DFT results

Calculations on Ba2Ag3Zn2 (C2/m) with r²SCAN yield an electric field gradient (EFG) V_zz at barium nuclei of -4.53 ×10²¹ V/m², a Ba quadrupolar asymmetry parameter η_Q of 0.83, a Ba quadrupolar coupling constant C_Q (absolute value) of 25.8 MHz, a highest ν_NQR(Ba) of 14.3 MHz, an electric field gradient (EFG) V_zz at zinc nuclei of 4.33 ×10²¹ V/m² and a Zn quadrupolar asymmetry parameter η_Q of 0.35.